compound, space group, functional, E_form [eV/atom]
Mg5TiPt6, "Immm, #71", DFT-r2SCAN, -0.93
BaLaGaO4, "P21/m, #11", DFT-r2SCAN, -2.90